WMo3Te8 (Pmm2) by HSEsol → calculated energy gap 1.16 eV